| Crystal | Case | Functional | Result |
|---|---|---|---|
| gaseous AlMe3(AsH3)⁺ | doublet, cation of: (arsine)trimethylaluminium | ωB97X-D3(BJ) | shortest distance from the central aluminum atom to a ligand carbon atom 1.930 Å; maximum Al–C distance (central atom to ligand) 2.339 Å; Al–As distance 2.569 Å; minimum bond angle θ(As–Al–C) 97 deg; ∠(As–Al–C)_max 106 deg; smallest C–Al–C bond angle 100 deg |
| gaseous AlMe2(O2CH)⁺ | doublet, cation of: (formato)dimethylaluminium | ωB97X-D3(BJ) | shortest distance from the central aluminum atom to a ligand carbon atom 1.924 Å; maximum Al–C distance (central atom to ligand) 2.201 Å; central atom–ligand distance d(Al–O) 1.861 Å; C–Al–C valence angle 103 deg; minimum bond angle θ(C–Al–O) 106 deg; ∠(C–Al–O)_max 133 deg |